With LDA, we obtain for a neutral missing S atom (site 2 of 4) in Mo$_3$WS$_8$ (No. 25) (24-atom supercell, referenced to the pure elements) (remark: doubtful: it includes the strain energy of another functional's geometry) a ΔE$_f$ of 3.79 eV.